DFT results

At the HSE06 on r2SCAN geometries level, the recoil ejection of SiH2 from the surface of Si(110) with one H on every top Si atom and 1.6 per nm² of further H added (kick along the outward normal to the group SiH2 as a whole, which has 2 Si-Si bonds to the surface and whose Si lies 1.30 Å below the highest atom, 1.25 nm² cell at 0 K) (remark: the same calculation in r2SCAN missed its lab check on differences between elements' cohesive energies) shows a frozen-atom removal energy (to take neutral SiH2 far away with every atom frozen) of 5.26 eV.